[r2SCAN meta-GGA] Ni5Pt5Co2Fe4 (No. 38), Ga_{Pt} defect (next to 2 Co, 4 Fe, 2 Ni and 4 Pt), site fraction 1/10: substitution energy = -0.33 eV
[DFT (PBEsol)] alpha-silicon nitride, Mn_{Si} defect (site 1 of 2), site fraction 1/24: net spin moment of the cell = 3 μB, largest spin moment on one atom = 2.328 μB
[vdW-DF3-opt1] SnGe2SiO8 (P2/m) (remark: doubtful: the cell and its end members may not have kept one structure): energy of mixing from Ge3SiO8 and Sn3SiO8 in the P2/m structure = 32.72 meV/atom
[PBEsol+DMFT] InFe7N2 (No. 225), Si_{In} defect, site fraction 1/4: largest lasting moment of a d shell in the paramagnet = 2.801 μB, largest instantaneous moment of a d shell = 2.941 μB
[DFT-LDA] CaIrO3-type magnesium metasilicate, Se_{Mg} defect, x_Se = 25%: calculated widest gap near the Fermi level = 3.157 eV, calculated gap between filled and empty levels = 3.157 eV; vs experiment: undoped MgSiO3 (enstatite, Pbca): band gap = 8.8 eV (300 K, normal-incidence specular reflectance)
[OFR2] InCa5 (No. 123), In_{i}^0 defect, supercell size: 24 atoms: density of states within about 0.4 eV of the Fermi level = 0.920 states/eV per atom
[EAM (force field)] PtMo2Ti3(110) surface (No. 123), 6.7 Å thin film: surface energy = 1.74 J/m2
[r²SCAN+D3(BJ)] ZrV2SnSe8 (C2), sheet, 2 layers: largest spin moment on one atom = 1.357 μB